DFT results

| crystal | space group | lab value | theory | formation energy [eV per atom] |
|---|---|---|---|---|
| CaTiO3 (calcium titanium trioxide) | R-3c, No. 167 | CaTiO3 (orthorhombic perovskite, Pnma): formation enthalpy -1660.6 kJ/mol (298 K) | B3LYP | -3.4 |
| La2Sc2Si2O | I4/mmm, No. 139 | - | r2SCAN meta-GGA | -1.6 |
| A15 Mo3Al | Pm-3n, No. 223 | - | r2SCAN meta-GGA | -0.3 |
| Ta2NiSe7 | C2/m | - | r2SCAN+rVV10 | -0.7 |
| Ca2PdGe3 (calcium palladium germanide) | P6/mmm, No. 191 | - | r2SCAN meta-GGA | -0.7 |
| Mg2Hg2TeSe3 | C2 | - | HSEsol | -0.8 |
| Hf2Nb2C3 | C2/m | - | r2SCAN meta-GGA | -0.9 |
| LiRu2Si (lithium ruthenium silicide) | Fm-3m, No. 225 | - | r2SCAN meta-GGA | -0.3 |